Compound & Symmetry & Case & Theory & Remark & Result \\
\hline
(101) surface of α-cristobalite SiO2 with a single-silanol density of 4.9 nm⁻² & - & Mo atom (in C4H13MoN2; bonded to H and 2 N, and to O of the surface) of the adsorbed product of the step O-Mo(NMe2)3* → O-MoH(NMe2)2* + MeN=CH2 (earlier: Mo(NMe2)4 binds at O-H and loses NMe2 as HNMe2), coverage 0.61 per nm² & HSE06 ΔSCF on r2SCAN+rVV10 geometries & not checked against measurements; not fully relaxed in its magnetic state; the product may have lower forms; less sure for a transition metal in a compound & core-level Mo 3d5/2 binding-energy shift (relative to Mo bonded to 4 N in gaseous Mo(NMe2)4) 1.43 eV \\
amorphous In-Ga-Zn oxide (In:Ga:Zn = 2:2:1) & - & Ga atom (bonded to 4 O at 1.83 to 1.88 Å) (the higher in coupling of 2 such), defect-free, quenched sample 1 & r2SCAN with semicore states & such values missed their lab check; a learned potential made the glass & quadrupole interaction constant C_Q of the ⁷¹Ga nucleus -13.1 MHz \\
a-InGaZnO4 at a low density of 4.75 g/cm³ & - & Zn atom (bonded to 4 O at 1.89 to 2.09 Å), defect-free, quenched sample 1 & LAK on r2SCAN geometries & such values missed their lab check; a learned potential made the glass & C_Q(⁶⁷Zn) 26.5 MHz \\
gas-phase dissociative ionization e⁻ + HfEt(NMe2) → HfEt⁺ (rearranged) + NMe2 + 2 e⁻ & - & - & r2SCAN-D4//ωB97X-D3(BJ) & not checked against measurements; the spin-orbit correction may lower a closed shell slightly too much & 0 K thermochemical limit for the reaction 10.04 eV \\
tetragonal P42/nmc HfO2 containing 25 substitutional Zr atoms per 100 cation sites (dopants successively filling adjacent cation sheets normal to the polar phase's [100] direction) & - & stress-free, Hf24Zr8O64 cell & r2SCAN+rVV10 & this method missed its lab check; functionals disagree widely & tr(ε^S)/3 (static, relative) 72.9; smallest principal component of the clamped static dielectric tensor 17.1; second-largest principal static permittivity at constant strain 99.1; largest principal static dielectric constant at fixed strain 102.5 \\
gas-phase reaction Si(CH3)3(OCH3) + Si(O)(OSiH3)2 → Si(CH3)3(OSi(OCH3)(OSiH3)2) & - & second reactant: a molecular model of a silanone, which is an Si=O; surface modeled: silica & PW6B95-D3(BJ)//ωB97X-D3(BJ) & not checked against measurements & enthalpy change of the reaction at 298 K -324.9 kJ mol⁻¹ \\
vacant O site near the junction of HfO2 with the (001) surface of Si & - & 0.3 Å into the amorphous HfO2 from interface 1, the upper (001) face of Si against HfO2 & TASK & one site in one model; one charge is only metastable; the defect moves or rebonds away from this site; a nearby site is lower; the same calculation in HSE06 missed its lab check & E_t − E_v (+1/0), Si -0.78 eV \\
the reaction Mo(CH2CHCH2)Cp(CO)2* + O* → MoCp(CO)2* + CH2CH(CH2)O* on Mo(321) & - & - & rev-vdW-DF2 & this method missed its lab check; the barrier may be far too high, as the path may not begin at the reactant's lowest pose; only an estimate, as no saddle converged & activation energy relative to the separately adsorbed reactants 3.24 eV \\
monoclinic HfO2 & P21/c & Au on Hf's site, net spin 1 μB at charge -2 and 0 μB at charge -3 & HISS & it has rearranged away from the named sites & mass-weighted structural difference ΔQ = (Σ m_i ΔR_i²)^½ between charge states -2 and -3 13.16 amu^½ Å; maximum atomic displacement between charge states -2 and -3 0.87 Å \\
amorphous Si3N4 with 4.3×10¹⁴ cm⁻² NH2 and 4.3×10¹⁴ cm⁻² NH & - & reaction Mo(PhEt)2 → Mo(PhEt)* + PhEt (Mo(PhEt)2 = bis(ethylbenzene)molybdenum) at a full inhibitor layer of butanal (bound by butanal → C4H8O*; 0.9 per nm²), 1.16 nm² cell, gas at 10 Pa & transition-state theory on r2SCAN+rVV10 & not checked against measurements; from a constrained structure, not a true saddle; its edge-sharing tetrahedra may be unusually reactive; one patch of a glass that a learned potential made; the slab has a lower form; with estimated vibrations & log10 of the reactive sticking probability at 250 °C -14.4 \\
non-crystalline In–Ga–Zn oxide with [In]:[Ga]:[Zn] = 1:4:1 & - & Zn atom (bonded to 4 O at 1.91 to 2.03 Å), defect-free, quenched sample 1 & r2SCAN with semicore states & such values missed their lab check; a learned potential made the glass & C_Q(⁶⁷Zn) 27.5 MHz \\
gaseous SiCl2(NH2) & - & name: amidodichlorosilicon & ωB97M-V without VV10//ωB97X-D3(BJ) & not checked against measurements & mean static electronic polarisability 9.92 Å3 \\
atomic H adsorbed on Ru(0001) precovered with 2.0 tmm per nm² & - & 1.02 nm² cell, tmm: trimethylenemethane & rev-vdW-DF2 & - & d(H_ads–Ru_surf), shortest 1.90 Å \\
HF/GaN(10-10) (9.1 molecules nm⁻² adsorbed on the clean surface) & - & removal of one surface atom as NH3(g), 0.99 nm² cell & RPBE//r2SCAN+rVV10 & not checked against measurements; a rebuilt layer, which a real surface needn't reach; an upper bound & E_removal (easiest site found, any ligands from the surface) 1.34 eV \\
gaseous CoF(NH2)⁺ & - & quintet, cation of: amidofluorocobalt & ωB97M-V//ωB97X-D3(BJ) & the triplet is spin-contaminated, so the true gap may differ much; a ground state's spin is unsure & spin-state splitting E_triplet − E_quintet (no ZPE) 0.01 eV \\
an O vacancy near the interface of amorphous HfO2 on amorphous In3GaZn2O8 & - & 2.9 Å into the amorphous In3GaZn2O8 from interface 1, total charge 0, reaction: the O vacancy + H2 → 2 H on its cations & HSE & one path at one site in one model; the reactants have a lower arrangement; not checked against measurements & initial-state energy, E_IS, with the lone neutral site and H2 in the gas phase as the energy zero 1.03 eV \\
clean W(110) & - & reaction PC4H11O3* → PC4H10O2* + HO* at a full inhibitor layer of butylphosphonic acid (bound by BuPO3H2 → PC4H10O3* + ½ H2; 5.4 per nm²), 1.48 nm² cell & transition-state theory on rev-vdW-DF2//r2SCAN+rVV10 & r2SCAN+rVV10 missed its lab check on layers' densities and losses; an unconfirmed saddle; other bonds change too; the initial surface has a lower form; with estimated vibrations & Arrhenius activation energy in the forward direction at 250 °C 0.57 eV; decadic logarithm of the rate constant for the forward step in s⁻¹ at 250 °C 8.2; lg(r_f / s⁻¹) per site, reverse reaction excluded, T = 250 °C 8.2 \\
zinc-blende BP & F-43m & As(B), charge +2 & HSE & from a small supercell, whose images affect the defect strongly & isotropic on-site force constant of As 23.2 eV/Å² \\
MoF6 (molybdenum fluoride) & Pnma & - & r2SCAN+rVV10//rev-vdW-DF2 & not checked against measurements; has imaginary modes & ΔG_f(200 °C) from Mo(s) and F2(g, 1 bar), harmonic approximation -2.386 eV per atom; ΔG_f(300 °C) from Mo(s) and F2(g, 1 bar), harmonic approximation -2.325 eV per atom; ΔG_f(400 °C) from Mo(s) and F2(g, 1 bar), harmonic approximation -2.264 eV per atom \\
single gas-phase pair of neutral Te and Cs atoms & - & lowest electronic state found, relative to the separate atoms & scalar-relativistic ωB97M-V & not checked against measurements & V(r = 2.4 Å) 0.658 eV; V(r = 2.6 Å) -0.975 eV; V(r = 2.8 Å) -1.816 eV \\
wurtzite AlN alloyed with Zn and Zr at 8.33% and 8.33% of the cation sites, respectively & - & (0001) film at 0% biaxial strain, one quasi-random Al40Zn4Zr4N48 cell & GGA-PBEsol & not checked against measurements & cell length a 3.171 Å; c lattice parameter 5.015 Å \\
zinc-blende SiGe & F-43m & interstitial vanadium (V, which isn't a vacancy), an ordered alloy, in the lowest form on its migration path & GGA-PBEsol & a doubtful electronic state; not checked against measurements & relaxation volume in charge state +2 with the Fermi level at the valence band maximum 8.1 Å3; defect relaxation volume in charge state +2 at E_F = E_CBM 1.9 Å3 \\
an isolated pair of neutral O and Ar atoms & - & lowest electronic state found, head-on collision, by centre-of-mass energy & scalar-relativistic PBE0 & not checked against measurements & distance of closest approach at 1 eV 1.974 Å; distance of closest approach at 3 eV 1.403 Å; distance of closest approach at 10 eV 1.149 Å; distance of closest approach at 30 eV 0.955 Å; distance of closest approach at 100 eV 0.747 Å; distance of closest approach at 300 eV 0.554 Å \\
otherwise clean Al0.5Ga0.5As(110) surface & - & reaction CH3* + H* → CH4(g) (recombinative desorption) at two bonded surface atoms (Ga-CH3 and As-H), 1.36 nm² cell & transition-state theory on ωB97M-V//r2SCAN+rVV10 & r2SCAN+rVV10 missed its lab check on barriers; a higher saddle may lie on the way; one random arrangement of the alloy & decadic logarithm of the kinetic constant for passing over the barrier, k in s⁻¹, at 400 °C -0.3; decadic logarithm of the kinetic constant for passing over the barrier, k in s⁻¹, at 550 °C 2.1; decadic logarithm of the kinetic constant for passing over the barrier, k in s⁻¹, at 700 °C 3.8 \\
amorphous In-Zn oxide (In:Zn = 1:3) & - & In atom (bonded to 5 O; 2.09 Å from the defect) at an O vacancy holding one H (charge +1; as H on metal; the missing O was bonded to 1 In and 3 Zn; nearest metals Zn at 1.7 Å, In at 2.1 Å, Zn at 2.2 Å, Zn at 2.5 Å and Zn at 3.1 Å) & HSE06 on r2SCAN geometries & such values missed their lab check, which had only other elements; a learned potential made the glass & ¹¹⁵In NQCC (C_Q) 118 MHz \\
bare Ru(0001) vs. methylated a-SiO2 as a SiOCH model (2.8 nm⁻² Si-CH3, 1.4 nm⁻² OH) & - & initial uptake of bis(ethylcyclopentadienyl)ruthenium after the inhibitor methoxytrimethylsilane (100 Pa; a layer with a one-molecule gap in each cell wherever it stays), precursor at 10 Pa & transition-state theory on rev-vdW-DF2//r2SCAN+rVV10 (no better than guessing on published processes) & this method missed its lab check on sticking probabilities; first steps on ideal surfaces, not a film's selectivity; one patch of a glass that a learned potential made; the limits are for a further step that takes 1 s or no time; the slab may have a lower form; this approach missed its lab check on selectivity; uptake on Ru(0001) is rough; uptake on SiOCH may be too high & lower limit of log_10[R_uptake(Ru(0001))/R_uptake(SiOCH)] at 150 °C 15.2; upper limit of the log10 uptake-rate ratio Ru(0001)/SiOCH at 150 °C 18.1 \\
nonpolar o-phase (Pbcn) Hf0.5Zr0.5O2 (011) film with 3 layers of metal ions and vacuum on both sides & - & indexed on a 4.9 × 5.7 × 5.2 Å cell, Hf and Zr in alternate planes, bare & r2SCAN+rVV10 & not checked against measurements; it may have no barrier to the lower form; only metastable & average bond length of 2-fold coordinated O at the surface with the higher vacuum level 1.98 Å; mean QTAIM charge of O coordinated by 2 cations at the surface with the higher vacuum level -1.26 e; average bond length of 3-fold coordinated O at the surface with the higher vacuum level 2.13 Å; mean QTAIM charge of O coordinated by 3 cations at the surface with the higher vacuum level -1.31 e \\
initially bare Si(100), with buckled dimers (p(2×2)), after adsorbing 10.2 Cl per nm² & - & removal of one surface atom as SiCl4(g), 1.18 nm² cell & r2SCAN+rVV10 & not checked against measurements; a rebuilt layer, which a real surface needn't reach; an upper bound & E_removal (easiest site found, any ligands from the surface) 1.07 eV \\
the reaction NiCp(NO)(g) + 3 H2(g) → Ni(s) + CpH(g) + NH3(g) + H2O(g) & - & - & ωB97M(2) with measured sublimation enthalpies & the same calculation in ωB97M-V missed its lab check & reaction enthalpy at 298 K -2.67 eV \\
free-standing (111) slab of polar orthorhombic (Pca21) ZrO2 with 4 cation layers & - & polar axis c, with 4 H2O taken up on each face and 1 × (H⁺ taken off on the positive face and H⁺ added on the negative face) per 46 Å² cell & PBEsol on r2SCAN+rVV10 geometries & not checked against measurements & surface energy (mean of both faces, relative to the crystal and free H2O at 0 K) -0.4 J/m2; ΔE vs. bulk m-phase (P21/c) and free H2O at 0 K -89.9 meV per cation; energy of the parent bulk crystal relative to the bulk monoclinic (P21/c) phase 52.3 meV per cation; total adsorption energy E_ads of H2O per cell, referenced to the clean film (negative = exothermic) -9.481 eV \\
atomic O adsorbed on bare TiN(111), ending in Ti & - & coverage 1.08 per nm² & r2SCAN+rVV10 & the slab's magnetism is unchecked; the slab's magnetism is probably much exaggerated & q_ads (Bader, net) -1.28 e; ΔΦ -0.04 eV; absolute value of the Hirshfeld magnetic moment on the adsorbate 0.04 μ_B \\
Er-doped polar orthorhombic Hf0.5Zr0.5O2 (Pca2₁) with Er on 6.25% of cation sites and charge-compensating vacancies on 1.56% of O sites & - & stress-free, one quasi-random Hf15Zr15Er2O63 cell, uniform polarization reversal with the polar and spacer layers swapping roles & r²SCAN & not checked against measurements & ferroelectric switching energy barrier 48.4 meV per formula unit; energy of the switched state relative to the initial state, with the dopant sites unchanged 15.0 meV per formula unit; P_sp (half the switching charge along c) 46.9 μC/cm2 \\